Simulation summary

(110)-oriented orthorhombic Cu-Sn compound CuSn₄ surface in Ccce, 5.6 Å thick film by revPBE => density of electronic states g(E) within roughly 0.2 eV on either side of the Fermi level 0.394 states/eV per atom
LuBiAl2O6 in R3 by GGA-PBEsol => highest zone-center phonon frequency of the computed cell 714.4 1/cm, enthalpy of mixing ΔH_mix from the R3c end members BiAlO₃ and LuAlO₃ 24.01 meV atom⁻¹
tetragonal SnPbSe₂ (tin lead selenide) in P4/mmm by DFT-LDA => highest zone-center phonon frequency of the computed cell 105.4 1/cm
alpha-quartz GeO2 in P3221, (0001) surface, 9.5 Å film by PBE0@PBE => calculated energy gap 5.94 eV [measured: bulk GeO2 (hexagonal, quartz type, P3121): band gap = 6.6 eV]
orthorhombic C₂Hf₂N₃Nb₂Ti in Imm2 by r2SCAN meta-GGA => average volume per atom 11.1 Å3/atom
monoclinic zirconium disilicide in C2/c, substitutional Mo on the Zr site (Mo_Zr), 1/10 substitution by GGA-PBE => density of electronic states g(E) within roughly 0.4 eV on either side of the Fermi level 0.332 states/eV per atom
CuNbO3 in R-3c by SevenNet-0 (machine-learned potential) => enthalpy of formation -1.84 eV atom⁻¹
AsP, neutral As on the P site (As_P) (site 3 of 3) in a sheet, 36-site supercell, μ_P at the P-rich limit by MACE-MPA-0 (machine-learned potential) => energy of formation 0.04 eV
cubic CSi₃Ta₄ in Pm3̄m by GGA-PBEsol => density of electronic states g(E) within roughly 0.4 eV on either side of the Fermi level 0.531 states/eV per atom
rhombohedral Mg₂HgZnTe₄ (magnesium mercury zinc telluride) in R3m, (112̄0) surface plane, 4.6 Å thick film by GGA-PBE => E_vac − E_VBM 5.56 eV
HgSO4 in Pmn21, (100) surface, 6.6 Å film by DFT-LDA => surface energy per unit area 0.47 J/m2
monoclinic ordered Ta₀.₅Nb₀.₅P in Cm by GGA-PBEsol => lattice parameter along the a axis 11.77 Å, b lattice parameter 3.309 Å, c lattice constant 9.956 Å